r²SCAN gives tetragonal NbRu2Cu (P4/mmm, no. 123) a basal-plane resistivity scaling figure of merit (ρ0λ) of 6.520 10⁻¹⁶ Ω m² and a ρ0λ along c of 12.48 10⁻¹⁶ Ω m². PBEsol predicts that hexagonal Ca3Zn (P-6m2, no. 187) has a basal-plane resistivity scaling figure of merit (ρ0λ) of 24.34 10⁻¹⁶ Ω m², a ρ0λ along c of 15.38 10⁻¹⁶ Ω m², an isotropic Poisson ratio (VRH) of 0.343, a longitudinal wave velocity of the polycrystalline aggregate of 3.654 km s⁻¹, a vt (polycrystal) of 1.786 km s⁻¹ and a Debye temperature derived from elastic moduli of 184.2 K. optB88-vdW gives tetragonal GeP (I4mm) a basal-plane resistivity scaling figure of merit (ρ0λ) of 8.104 10⁻¹⁶ Ω m² and a ρ0λ along c of 76.38 10⁻¹⁶ Ω m². PBEsol gives tetragonal BaLu2As2 (I4/mmm, no. 139) a basal-plane resistivity scaling figure of merit (ρ0λ) of 19.19 10⁻¹⁶ Ω m², a ρ0λ along c of 17.06 10⁻¹⁶ Ω m², an isotropic Poisson ratio (VRH) of 0.289, a longitudinal wave velocity of the polycrystalline aggregate of 2.910 km s⁻¹, a vt (polycrystal) of 1.585 km s⁻¹ and a Debye temperature derived from elastic moduli of 174.0 K. PBEsol predicts that trigonal TaCo2P2 (P-3m1, no. 164) has a basal-plane resistivity scaling figure of merit (ρ0λ) of 13.40 10⁻¹⁶ Ω m², a ρ0λ along c of 10.39 10⁻¹⁶ Ω m², an isotropic Poisson ratio (VRH) of 0.309, a longitudinal wave velocity of the polycrystalline aggregate of 6.250 km s⁻¹, a vt (polycrystal) of 3.283 km s⁻¹ and a Debye temperature derived from elastic moduli of 467.0 K. PBEsol predicts that tetragonal LaTiIr2Ga (I-4m2, no. 119) has a basal-plane resistivity scaling figure of merit (ρ0λ) of 12.09 10⁻¹⁶ Ω m², a ρ0λ along c of 27.30 10⁻¹⁶ Ω m², an isotropic Poisson ratio (VRH) of 0.434, a longitudinal wave velocity of the polycrystalline aggregate of 3.931 km s⁻¹, a vt (polycrystal) of 1.340 km s⁻¹ and a Debye temperature derived from elastic moduli of 170.5 K. PBEsol predicts that trigonal Hf3PtZn2 (P-3m1, no. 164) has a basal-plane resistivity scaling figure of merit (ρ0λ) of 12.70 10⁻¹⁶ Ω m², a ρ0λ along c of 13.42 10⁻¹⁶ Ω m², an isotropic Poisson ratio (VRH) of 0.416, a longitudinal wave velocity of the polycrystalline aggregate of 3.649 km s⁻¹, a vt (polycrystal) of 1.382 km s⁻¹ and a Debye temperature derived from elastic moduli of 179.6 K. PBEsol predicts that tetragonal Hf3Cu (P4/mmm, no. 123) (on the lattice of Hf3Pd) has a basal-plane resistivity scaling figure of merit (ρ0λ) of 10.29 10⁻¹⁶ Ω m² and a ρ0λ along c of 17.16 10⁻¹⁶ Ω m². PBEsol predicts that hexagonal CaScB4 (P6/mmm, no. 191) has a basal-plane resistivity scaling figure of merit (ρ0λ) of 13.26 10⁻¹⁶ Ω m², a ρ0λ along c of 96.21 10⁻¹⁶ Ω m², an isotropic Poisson ratio (VRH) of 0.138, a longitudinal wave velocity of the polycrystalline aggregate of 10.51 km s⁻¹, a vt (polycrystal) of 6.813 km s⁻¹ and a Debye temperature derived from elastic moduli of 1006 K. r²SCAN predicts that tetragonal Rh2ZnSi (P4/mmm, no. 123) (on the lattice of Rh2ZnAl) has a basal-plane resistivity scaling figure of merit (ρ0λ) of 12.62 10⁻¹⁶ Ω m² and a ρ0λ along c of 26.73 10⁻¹⁶ Ω m². r2SCAN+rVV10 gives VRhGa (I4mm) a basal-plane resistivity scaling figure of merit (ρ0λ) of 13.67 10⁻¹⁶ Ω m² and a ρ0λ along c of 7.833 10⁻¹⁶ Ω m². r²SCAN predicts that tetragonal NiCu3 (P4/mmm, no. 123) has a basal-plane resistivity scaling figure of merit (ρ0λ) of 6.600 10⁻¹⁶ Ω m², a ρ0λ along c of 8.408 10⁻¹⁶ Ω m² and a total energy with respect to the I4/mmm structure of 0.24 meV atom⁻¹. r²SCAN gives tetragonal WAg2Cu (I4/mmm, no. 139) (on the lattice of WRh2Cu) a basal-plane resistivity scaling figure of merit (ρ0λ) of 11.09 10⁻¹⁶ Ω m² and a ρ0λ along c of 16.29 10⁻¹⁶ Ω m². LDA gives tetragonal IrRh2 (I4/mmm, no. 139) a basal-plane resistivity scaling figure of merit (ρ0λ) of 3.639 10⁻¹⁶ Ω m² and a ρ0λ along c of 4.311 10⁻¹⁶ Ω m². r²SCAN gives TiIrCu (I4mm) (on the lattice of TiNiCu) a basal-plane resistivity scaling figure of merit (ρ0λ) of 30.04 10⁻¹⁶ Ω m² and a ρ0λ along c of 86.34 10⁻¹⁶ Ω m². PBEsol gives La2Ir (P-3m1) a basal-plane resistivity scaling figure of merit (ρ0λ) of 17.56 10⁻¹⁶ Ω m² and a ρ0λ along c of 18.48 10⁻¹⁶ Ω m².